We ran DFT (r2SCAN) on an O vacancy with added NH near the interface of SiO2 on relaxed Si0.25Ge0.75(001) (0.0 Å into the amorphous SiO2 from interface 1) (remark: one site in one model; a metastable level in HSE06; the passivant doesn't stay bonded at the defect; its rebonding leaves an atom further out short of a bond; the same calculation in HSE06 missed its lab check) and found that its thermodynamic charge transition level ε(-1/-2) referenced to the Si0.25Ge0.75 valence band maximum is 0.23 eV.